Simulation summary

| crystal | system | functional | largest long-lived d-shell local moment in the paramagnetic state [Bohr magnetons] | largest instantaneous d-electron local moment [Bohr magnetons] | mass enhancement m*/m |
|---|---|---|---|---|---|
| PdCoO2 delafossite | +1.5% strain applied along the [1-100] axis | PBEsol+DMFT | 0.093 | 1.035 | 1.256 |